First-principles data

Ba4SnGe3O12 (space group P1), -1% biaxial strain in the (001) plane by PBEsol → volume 17 Å³ per atom
Nb3Mo13 (space group Amm2, orthorhombic) by MACE-MPA-0 (machine-learned potential) → volume 16 Å³ per atom